Crystal; Space group; Theory; Theoretical energy gap [eV]
tetragonal KAgCuSbS4; I-4; HSE06+D3; 1.6
rhombohedral WB6O12; R-3; an optimally tuned hybrid with spin-orbit coupling; 6.5
monoclinic Bi9Sc6Ga8IrO36; P2; r²SCAN; 1.6
rhombohedral NiCoCrNbO6; R-3; HSE06; 3.5
orthorhombic AlZrF7; Cmme; r²SCAN; 6.2
Ce7Y2Pt2Pa2O24; Immm; HSE06; 2.2
Ga2Ge2AsTe; P-3m1; HSE06; 0.6
hexagonal WSi2P4; P63/mmc; HSE06; 1.1